Simulation summary

Q: What does ωB97X-D3(BJ) give for the reactant complex of the gas-phase protolysis Cu(P(CH3)3)(acac) + HCl → Cu(P(CH3)3)Cl + Hacac (singlet; Hacac: acetylacetone (enol), acac: acetylacetonate)?
A: The r_Cu–O (bond cleaved in the reaction) is 1.96 angstrom, the bond order (Mayer) of the Cu–O bond broken on going from reactants to products is 0.65, the r_H–Cl (bond cleaved in the reaction) is 1.55 angstrom, the bond order (Mayer) of the H–Cl bond broken on going from reactants to products is 0.60, the Cu-Cl bond distance (bond that forms during the reaction) is 3.96 angstrom and the bond order (Mayer) of the Cu–Cl bond formed on going from reactants to products is 0.00.

Q: What does ωB97X-D3(BJ) give for the product complex of the gas-phase protolysis Cu(hfac)(vtms) + HI → Cu(vtms)I + Hhfac (singlet; Hhfac: hexafluoroacetylacetone (enol), hfac: hexafluoroacetylacetonate, vtms: vinyltrimethylsilane, SiC5H12)?
A: The r_Cu–O (bond cleaved in the reaction) is 2.44 angstrom, the bond order (Mayer) of the Cu–O bond broken on going from reactants to products is 0.05, the r_H–I (bond cleaved in the reaction) is 2.81 angstrom, the bond order (Mayer) of the H–I bond broken on going from reactants to products is 0.08, the Cu-I bond distance (bond that forms during the reaction) is 2.42 angstrom and the bond order (Mayer) of the Cu–I bond formed on going from reactants to products is 0.94.